Calculated properties

LiDyTi2O6 (Pmn21, No. 31)
functional: DFT-r2SCAN
d_h: 15.1 pC/N
minimum principal piezoelectric strain coefficient for a field along the polar axis: -7.6 pC/N
highest piezoelectric charge constant in shear: 74.1 pC/N
maximum thickness-shear mode (TSM) coupling k²: 36.4 %

PbSiO3 (P2/c)
functional: DFT-r2SCAN
mass density: 6.29 g/cc
formation energy with respect to competing phases: -17 meV atom⁻¹
cohesive energy of the solid: 5.57 eV/atom
measured: density 6.49 g/cm³ (crystalline)

LiAuSb (F-43m)
functional: DFT-PBE
mass density: 8.29 g/cc
formation energy with respect to competing phases: -80 meV atom⁻¹
cohesive energy of the solid: 2.92 eV/atom
DOS at E_F: 0.40 per eV per atom

ScRh4Ir (C2/m, No. 12)
functional: DFT-r2SCAN
V/N: 14.5 Å³ per atom

Hf3CdB4 (P-6m2, No. 187)
functional: DFT-r2SCAN
room-temperature resistivity: 12.9 μΩ-cm

CuGe2N3 (Cmc21, No. 36)
functional: DFT-HSE06
net magnetization: 0.00 μ_B/atom

1T-zirconium(IV) sulfide (P-3m1, No. 164)
functional: r²SCAN with independent particles and r²SCAN's gap
IPA optical dielectric constant: 8.47
polarization anisotropy of the absorption onset: 0.01 eV
measured: electronic permittivity 9.23 (in the basal plane, infrared reflectivity)

Th6Pd5Ag3 (R3)
functional: DFT-r2SCAN
net magnetization: 0.00 μ_B/atom